Computed values

Within PBEsol, CsAuZnSe2 [Cmme, No. 67] (+2.25% shear strain between [001] and [100]) is found to have a calculated electronic band gap of 1.64 eV.
CsCu2BiCl6 [R-3, No. 148] (at 1 GPa) was studied in WC, where its calculated electronic band gap equals 2.10 eV.
Within HSE06, Sc2Pb [P6_3/mmc, No. 194] is found to have a calculated electronic band gap of 0.00 eV.
Within r2SCAN+D4, gahnite (zinc aluminate) (-1.5% uniaxial strain along [110]) is found to have a calculated electronic band gap of 4.76 eV.